DFT results

compound & system & method & remark & result \\
\hline
AlMe3 adsorbed on amorphous SiO2 with 4.1 Si-CH3 per nm² & coverage 0.69 per nm², intact & RPBE-D3//r2SCAN+rVV10 & not checked against measurements; one small patch, and a learned potential made the glass; at best metastable, as a reacted form is lower in r2SCAN+rVV10 & adsorption energy (against half a free Al2Me6 molecule) -0.27 eV \\
clean AlN(0001)-(2×2) surface with Al adatoms & reaction GaCl(g) → GaCl* (adsorption of a growth species), surface cell area 1.00 nm² & HSE06-D3(BJ)//r2SCAN+rVV10 & not checked against measurements; includes a rearrangement of the surface & adsorption energy (negative if bound) -2.62 eV \\